r²SCAN+D3(BJ) predicts that WMo₂Se₄Te₂ (space group Cm) has a volume of 22.2 Å³/atom. PBEsol gives Co₆Zn₂C (space group P4/mmm) a net moment of 0.66 μB/atom. PBEsol predicts that Sc₃RuCo₂Sn₃ (space group P-62m) has a bulk modulus of 127 GPa. TASK predicts that a germanium substitutional on oxygen in AgNCO (space group P2₁/m) (substitution level 1/8) has a net spin moment of the cell of 1.998 μB.